First-principles data

| compound | symmetry | case | method | remark | result |
|---|---|---|---|---|---|
| monoclinic hafnium oxide | - | F_O-Sr_Hf associate, charge 0, spin 1/2, on the O site with 3 Hf at a mean 2.08 Å, about C1 symmetry, nucleus: Hf with 7 O at 2.02 to 2.43 Å, 2.03 Å from the atom with the most spin | DD-PBE0 on HSE06 geometries | this charge is never the stable one | integrated spin magnetization in the atom's Voronoi volume -0.015 electrons |
| a single Os adatom on monolayer MoSe2 | - | - | DFT-PBEsol | the same calculation in r2SCAN+rVV10 missed its lab check on metal adatoms; the adatom is metastable, as it's lower once it enters or rearranges the surface | energy change on adsorbing an isolated atom on the surface (negative if bound) -3.343 eV |
| H2O* → OH* + H* on Mo(321) precovered with 3.6 N(CH3)2/nm² | - | in-plane cell area 1.11 nm² | rev-vdW-DF2 | this method missed its lab check on clean surfaces' barriers; any barrier to entering the layer is left out | ETS relative to the gas-phase reactant -0.22 eV |
| a shorted capacitor of wurtzite AlN (0001) between Pd(001) electrodes | - | 8 cation planes thick, fcc Pd strained to fit the film, abrupt single-domain model | RPBE on r2SCAN+rVV10 geometries | the same calculation in HSE06 missed its lab check | Schottky barrier for electrons ΦBn (P away from the contact) 3.17 eV; electron Schottky barrier height with polarization pointing toward the interface 2.72 eV; p-type SBH (polarization away from the interface) 1.15 eV; Schottky barrier for holes ΦBp (P toward the contact) 1.61 eV |
| reaction Ru(acac)2(CO)2* → Ru(acac)2(CO)* + CO* on Ru(0001) predosed with 12.6 Si per nm² | - | 1.59 nm² cell, acac: acetylacetonate | harmonic transition-state theory on r2SCAN+rVV10//rev-vdW-DF2 | the same calculation in rev-vdW-DF2 missed its lab check on clean surfaces' barriers; the surface itself rearranges; an adsorbed state may be short-lived; the layer has a lower arrangement that the search missed; the search may have missed a lower arrangement of the layer; DFT didn't follow the whole path; may be too fast, as any rise to the separated fragments isn't counted | log₁₀ of the forward rate constant kf (s⁻¹) at 200 °C 0.3; log₁₀ of the forward rate constant kf (s⁻¹) at 300 °C 2.3; log₁₀ of the forward rate constant kf (s⁻¹) at 400 °C 3.7 |
| amorphous In-Ga-Zn oxide (In:Ga:Zn = 1:2:1) | - | O atom (bonded to 1 In and 2 Ga; 2.58 Å from the defect) at an O vacancy with one H 2.3 Å away (charge -1; as H on metal; the missing O was bonded to 1 In, 2 Ga and 1 Zn; the metals nearest to the vacant site are Ga at 1.6 Å, In at 1.7 Å, Ga at 2.5 Å, Zn at 2.6 Å and In at 3.7 Å) | HSE06 on r2SCAN geometries | such values missed their lab check; a learned potential made the glass; metals trap two of the electrons, and in HSE06 such forms are almost never as stable as charge +1 | oxygen-17 quadrupolar coupling C_Q 5.78 MHz |
| O vacancy close to the SiO2/GaN interface for the two polar orientations of GaN | - | 3.0 Å into the amorphous SiO2 from interface 1, the Ga face, (0001), of GaN against SiO2, total charge 0, reaction: among the atoms of Si-Si + HF, a step that breaks Ga-F, Si-Si and O-H and forms Ga-H, Si-F and Si-F | RPBE + transition-state theory with a kT/h prefactor | one path at one site in one model; a more direct path may be much lower; more than one step, with one saddle converged; not checked against measurements | log10(kf/s⁻¹) with zero-point energy correction at 125 °C -1.1; log10(kf/s⁻¹) with zero-point energy correction at 400 °C 4.9; log10 of the ZPE-corrected reverse rate constant in s⁻¹ at 125 °C -14.6; log10 of the ZPE-corrected reverse rate constant in s⁻¹ at 400 °C -3.1 |
| first transition state in the aqueous cleavage of the Si-Ge bond of Si(OH)2-Ge on an edge of a ten-atom cage cut from silicon and capped with H, as on a (100) face, with Si elsewhere (a cluster model of SiGe) by OH⁻ | - | 3 further explicit waters, etchant at 1 mol/L, associative path; at this point: Si-O forms | ωB97M-V/SMD//B3LYP-D4 | - | Wiberg bond index (WBI) for the Si-Ge bond to the departing group 0.82; intrinsic atomic orbital (IAO) charge on the Si center 1.18 e; IAO charge on the leaving Ge -0.18 e; Si-O Wiberg bond order (forming bond) 0.19 |
| S-substituted zinc blende Zn0.67Mg0.33O (2.08% of anion sites) | - | zero stress, one Zn32Mg16O47S special quasirandom structure (SQS) | HSE06 on r2SCAN+rVV10 geometries | not checked against measurements | E_VBM − E_VBM(wurtzite), aligned at the anions 0.08 eV; E_CBM − E_CBM(wurtzite), aligned at the anions -0.12 eV |
| dimerized Si(100) (2×1) with a single Cl chemisorbed on every dimer atom | - | recoil ejection of SiCl from the surface, SiCl fragment given one common velocity, bound to the surface by 3 Si-Si bonds with its Si 1.94 Å lower than the top atom of the slab, 25° off the outward normal along a random unobstructed azimuth, 1.18 nm² lateral cell, 0 K | r2SCAN molecular dynamics | not checked against measurements | outward translational energy of desorbed SiCl (estimated, 9.442 eV recoil) 0.34 eV; outward translational energy of desorbed SiCl (estimated, 9.961 eV recoil) 1.27 eV |
| wurtzite aluminum nitride | P6_3mc | P_Al, charge -2, Cs symmetry, atom: the defect's P, with 2 N and 2 Al as neighbours | DFT-r2SCAN | - | highest single-atom vibrational wavenumber with all other atoms frozen 399 1/cm; Einstein wavenumber along the intermediate principal axis (all other atoms fixed) 349 1/cm; Einstein wavenumber along the softest principal axis (all other atoms fixed) 332 1/cm |
| sapphire (alumina) | - | S_O | DFT-r2SCAN | - | unpaired-electron count n_unp at a net charge of +5 1; local magnetic moment on the S atom in charge state +5, within its PAW sphere 0.41 Bohr magnetons |
| bond scission in N(CH3)2* yielding CH3NCH2* + H* on Al-terminated Al3Ta(110) after adsorption of an additional 17.2 Al atoms nm⁻² | - | in-plane cell area 1.4 nm² | RPBE//rev-vdW-DF2 | the surface itself rearranges; the barrier may be too high, as the path starts above the reactants' lowest state; the saddle has no imaginary mode on a rigid slab | activation energy of the reverse reaction from the separately adsorbed products 0.64 eV |
| hafnon (hafnium silicate) | - | Al_Si-Ti_Hf associate, charge +2, spin 3/2, about C1 symmetry, nucleus: O with 1 Si at 1.66 Å and 1 Hf at 2.11 Å, 3.49 Å from the atom with the most spin | DFT-HSE06 | - | ¹⁷O isotropic hyperfine coupling constant -17.5 MHz; ¹⁷O dipolar hyperfine coupling T (A∥ = a_iso + 2T) -33.8 MHz; ¹⁷O quadrupole coupling constant -10.3 MHz; ηQ 0.74; integrated spin magnetization in the atom's Voronoi volume 0.625 electrons; s contribution to the site's PAW-sphere spin magnetisation 0.011 electrons |
| intermetallic Mo3Al | Pm-3n | Mo vacancy diffusion, self-diffusion, chemical potentials bounded by the elemental phases or spontaneous vacancy formation, competing compounds not considered | RPBE on r2SCAN geometries | the same calculation in r2SCAN missed its lab check; an upper bound; diffusion in real samples may be far faster | diffusion activation energy at the equilibrium vacancy concentration under Mo-rich conditions 6.30 eV; diffusion activation energy at the equilibrium vacancy concentration under Al-rich conditions 6.00 eV |
| OH-terminated α-cristobalite SiO2(101) with 4.9 single Si-OH groups per nm² | - | band of the bend of CH bonded to two C and Mg (the 4th highest in wavenumber of 4 such; 3 modes per cell) at the reacting site after the step O-SiMe3* + MgCp2 → O-Mg(C5H5)* + Si(C5H5)Me3 (earlier: SiMe3(NMe2) binds at O-H and loses NMe2 as HNMe2), in-plane cell area of 1.6 nm² | rev-vdW-DF2 | such values missed their lab check in r2SCAN+rVV10; the product may have lower forms | intensity-weighted ⟨ν̃_harm⟩ 759 1/cm |
| shorted capacitor of polar (Pca21) Hf0.5Zr0.5O2 (001) on Ti-ended TiN(111) and under Nb-ended NbN(111) | - | 8 cation planes thick, ordered alloy, rock-salt TiN and rock-salt NbN strained to fit the film, abrupt single-domain model, polarization counted from cubic fluorite | PBEsol with a finer k-mesh on r2SCAN+rVV10 geometries | not checked against measurements; an electrode reconstructed | energy difference between polarization states (up minus down) -0.36 J/m2 |
| the reaction Ti(N(CH3)2)3Cp(NH)* → Ti(HN(CH3)2)(N(CH3)2)2CpN* on N/Ti-terminated TiN(100) | - | - | optB88-vdW//rev-vdW-DF2 | this method puts whole depositions too far uphill | reaction energy for separately adsorbed reactants and products 0.05 eV |
| OH adsorbed on Ir(111) precovered with 1.9 hfac per nm² | - | 1.61 nm² cell, hfac: hexafluoroacetylacetonate | r2SCAN+rVV10//rev-vdW-DF2 | the same calculation in rev-vdW-DF2 missed its lab check on clean surfaces; the layer rearranges into a higher form than its reference, and a lower one may exist; the clean surface's cell may differ in width | change in adsorption energy relative to the clean surface (positive = weaker binding) -0.14 eV |
| clean (111) surface of copper | - | surface Cu atom (bonded to 9 Cu, and to N of the adsorbate; 0.2 Å above the adsorbate-free surface's top heavy atom) beside intact adsorbed Ge(NMe2)4, adsorbed at an areal density of 1.14/nm² | r2SCAN ΔSCF on r2SCAN+rVV10 geometries | its lab check passed, but had no case like this | binding energy of the Cu 2p3/2 photoemission line (zero at the Fermi level, calibrated using one measured line) 932.42 eV; Cu 2p3/2 binding energy shift relative to the substrate peak -0.38 eV; initial-state contribution to the substrate-referenced copper 2p3/2 binding-energy shift -0.40 eV; final-state contribution to the Cu 2p3/2 core-level shift relative to the substrate peak 0.02 eV |
| IGZO | P2/m | Zn_Ga-V_Ga associate, no cation disorder, net spin moment per supercell 1 μB in charge state -1 and 0 μB in charge state -2 | DFT-r2SCAN | one charge is never the lowest (negative U); the spin is unsure; the pair isn't bound at some charges; from an extrapolated curve; such values missed their lab check | Franck–Condon shift dFC in charge state -1, from the geometry of charge state -2 0.96 eV |
| SiH3SiH2SiH2* dissociation into SiH3SiH2* + SiH2* on the silicon-terminated (210) surface of HfSi (b < c < a setting) | - | - | rev-vdW-DF2 | not checked against measurements; an adsorbate has partly split | reaction energy for separately adsorbed reactants and products -0.27 eV |
| disilicon dinitride oxide | Cmc2_1 | Ni_Si, charge -2, spin 1, about C1 symmetry, nucleus: Ni with 1 O at 1.88 Å and 3 N at 1.93 to 1.96 Å, part of the defect and with the most spin | DFT-HSE06 | transition-metal guests' couplings missed their lab check; much of the isotropic part may be the PAW potential's error; the orbital term is left out, and may be large | A_iso(⁶¹Ni) 47.4 MHz |
| the reaction Ni(Cp)* → Ni(cyclo[CCHCHCHCH])* + H* on Ni(111) | - | - | harmonic transition-state theory on rev-vdW-DF2 | this method missed its lab check on barriers; an adsorbate's ring lies on the surface, and has nearly left its metal; the barrier may be too low, as DFT didn't follow the whole path | log10 of the site-normalized backward rate constant in s⁻¹ at unit coverages, 300 °C 8.3 |
| amorphous In-Ga oxide (In:Ga = 3:1) | - | In atom (bonded to 5 O; to 6 O without the defect; 3.77 Å from the defect) at an O vacancy (charge +2; the missing O was bonded to 4 In; nearest metals In at 2.2 Å, In at 2.4 Å, In at 2.7 Å, In at 2.7 Å and In at 3.3 Å) | DFT-r2SCAN | such values missed their lab check, which had only other elements; a learned potential made the glass; includes a lasting rearrangement of the glass | ¹¹⁵In NQCC (C_Q) -174 MHz; asymmetry parameter η of the electric field gradient tensor 0.23 |
| reaction H2* → 2 H* on Si-terminated IrSi(011) (axes b < a < c) precovered with 15.3 Si per nm² | - | in-plane cell area 1.57 nm² | harmonic transition-state theory on optB88-vdW//rev-vdW-DF2 | the same calculation in rev-vdW-DF2 missed its lab check on clean surfaces' barriers; the surface itself rearranges; the layer is metastable | log10 of the site-normalized backward rate constant in s⁻¹ at unit coverages, 300 °C -6.7 |
| isolated Ag adatom at the A-type step (square microfacet) of Zn(0001) | - | - | DFT-PBEsol | - | energy at the lower step edge relative to the terrace -0.988 eV |
| reaction Al(N(CH3)2)3* → Al(N(CH3)2)2* + N(CH3)2* on Al/Ni-terminated NiAl(110) precovered with 2.4 Me-amd per nm² | - | 1.64 nm² cell, Me-amd: N,N'-dimethylacetamidinate | r2SCAN+rVV10//rev-vdW-DF2 | the same calculation in rev-vdW-DF2 missed its lab check on clean surfaces' barriers; the saddle has no imaginary mode on a rigid slab; any barrier to entering the layer is left out | ETS relative to the gas-phase reactant -0.96 eV |
| O out-diffusion at the N-terminated ε-TaN(10-11) surface | - | least tightly bound of 8 adsorbed O per cell (9.5 per nm²), returning to its most stable surface site from its most stable site up to 2.15 Å below, with the others kept on the surface | rev-vdW-DF2 | not checked against measurements; the layer reconstructs the surface, and other reconstructions may be lower; a whole plane shifted sideways, so it may depend on the slab's size; the highest saddle may be that of a move along the surface; the saddle leads to a state with a displaced host atom; not the effective barrier, as the route passes a lower minimum that would trap the atom | energy of the saddle point relative to the starting site, without zero-point energy 2.25 eV |
| β-Si3N4(0001) with 6.0 NH2 and 6.0 NH per nm², after 4.0 exchanges per nm² of NH2 for F | - | one impact of a neutral 50 eV Ar atom, incident along the normal, on a line that passes 1.43 Å from F 0.2 Å below the top and 1.64 Å from H 0.8 Å below the top, slab at 0 K, depths below the host's highest atom, negative above it | r2SCAN molecular dynamics | one trajectory, not a mean | kinetic energy of the target slab 33.7 fs into the simulation 26.57 eV; kinetic energy of the target slab 74.9 fs into the simulation 9.73 eV; kinetic energy of the target slab 164.5 fs into the simulation 12.67 eV; kinetic energy of the target slab 238.1 fs into the simulation 11.44 eV; kinetic energy of the target slab 312.4 fs into the simulation 9.69 eV |
| reaction RuCp2(g) + 6 AlH3(N(CH3)3)(g) → RuAl6(s) + 6 N(CH3)3(g) + 5 C2H4(g) + 4 H2(g) | - | - | RPBE//rev-vdW-DF2 | this method missed its lab check, putting depositions too far uphill | reaction energy (electronic) -4.30 eV; free energy of reaction, ΔGr, at 200 °C and a partial pressure of 1 bar for each gas -9.29 eV; free energy of reaction, ΔGr, at 300 °C and a partial pressure of 1 bar for each gas -10.40 eV; free energy of reaction, ΔGr, at 400 °C and a partial pressure of 1 bar for each gas -11.50 eV |
| Pt2Si | I4/mmm | free-standing 0.92 nm diameter [110] nanowire, 24 atoms per repeat, as Pt16Si8 | DFT-r2SCAN | - | broadened density of states at the Fermi level (EF in the band gap) 0.127 states/(eV atom) |